First-principles data

With r2SCAN with HSE06 band edges, we obtain for a Mg dopant on a Ga site in Sr$_{2}$LaGaO$_{5}$ (Fmmm) a transition level above valence band (0/-1) of 0.84 eV and a transition level below conduction band (0/-1) of 4.15 eV.